Calculated properties

## B2 Fe1 Nb2 (space group P4/mbm), neutral B self-interstitial (Bᵢ), 30-atom cell, from the pure elements
r²SCAN results
remark: doubtful: it includes the strain energy of another functional's geometry
formation energy: 1.4 eV